The (110) surface plane of Ti$_4$TaRu$_5$ intermetallic (space group No. 123) (d$_{slab}$ = 8.7 Å) was studied in vdW-DF3-opt2, where its calculated band gap E$_g$ equals 0.00 eV.

Within hybrid DFT (HSE06), the (10$\bar{1}$0) surface plane of MgZn$_2$F$_6$ (magnesium zinc fluoride) (space group No. 162) (d$_{slab}$ = 13.3 Å) is found to have a calculated band gap E$_g$ of 6.71 eV.

The (110) surface plane of CaMgYZn intermetallic (space group No. 99) (d$_{slab}$ = 10.1 Å) was studied in HSE12s, where its calculated band gap E$_g$ equals 0.00 eV.

Within hybrid DFT (HSE06), the (110) surface plane of LaScAgGa intermetallic (space group No. 216) (d$_{slab}$ = 7.6 Å) is found to have a calculated band gap E$_g$ of 0.00 eV.

The (10$\bar{1}$0) surface plane of Nb$_2$FeGa$_3$ intermetallic (space group No. 194) (d$_{slab}$ = 8.7 Å) was studied in hybrid DFT (HSE06), where its calculated band gap E$_g$ equals 0.00 eV.

A (11$\bar{2}$0)-oriented film of Sc$_4$Pt$_2$CuZn intermetallic (~9 Å thick ({110} of the parent cubic lattice), outermost Cu replaced by Fe) was studied in hybrid DFT (HSE06), where its calculated band gap E$_g$ equals 0.00 eV.

Within HISS, Sc$_4$GeO$_8$ (space group No. 12) is found to have a calculated band gap E$_g$ of 6.15 eV.

Within HSEsol, the (100) surface plane of silver(II) sulphate (AgSO$_4$) (space group No. 82) (d$_{slab}$ = 8.8 Å) is found to have a calculated band gap E$_g$ of 0.00 eV.